At the r²SCAN level, the (121) surface plane of CaZn2 (space group Imma, no. 74) shows a surface formation energy of 0.89 J m-2.